At the PBE+U level, Sr3CoTaO7 in Aea2, no. 41 shows a largest spin moment on one atom of 2.940 μB.